Simulation summary

DFT (r2SCAN) gives C3Hf5Sn2 (C2/m, #12) a lattice constant a of 5.767 Å, a lattice constant b of 3.330 Å and a lattice constant c of 17.14 Å.

DFT (r2SCAN) gives an O dopant on a N site (site 3 of 4) in N7Nb3Ta4 (P-6m2, #187) (O doping level: 3.57%) a lattice constant a of 2.942 Å, a lattice constant c of 20.20 Å, a mean distance from the doped site to its 6 nearest neighbours of 2.254 Å and a change in volume per atom of 0.067 %.

DFT-PBEsol predicts that Cl3Pu (P63/m, #176) has a lattice constant a of 7.288 Å, a lattice constant c of 4.155 Å, a density of 6.089 g/cm³, a mean distance to the nearest neighbour of 2.835 Å and a shortest distance between two atoms of 2.835 Å. In experiments on it, a = 7.394, c = 4.243 Å (hexagonal) and the density is 5.7 g/cm³ (hexagonal, 293 K).

DFT (r2SCAN) predicts that a F dopant on an O site (site 1 of 3) in Ca2HfO6Pb (P21/c, #14) (1 in every 24 substituted) has a lattice constant a of 5.623 Å, a lattice constant b of 5.863 Å, a lattice constant c of 9.857 Å, a mean distance from the doped site to its 3 nearest neighbours of 2.300 Å and a change in volume per atom of 1.608 %.